Calculated properties

Crystal  Symmetry  Functional  Volume [Å³/atom]
Sn2Ga3PtY3  #189  MACE-MPA-0 (machine-learned potential)  23